Calculated properties

GGA-PBE predicts that Ce2S2Te (P-3m1, no. 164) has a computed band-gap energy of 0.00 eV.

PET-MAD-S 1.6 (machine-learned potential) gives Al2PSb (P4/mmm, no. 123) a polycrystalline shear modulus in the Voigt-Reuss-Hill approximation of 41.90 GPa, a VRH-averaged elastic modulus E of 107.0 GPa, a single-crystal elastic constant C11 of 131.9 GPa, a single-crystal elastic constant C12 of 66.77 GPa, a single-crystal elastic constant C13 of 40.05 GPa and a single-crystal elastic constant C33 of 161.8 GPa.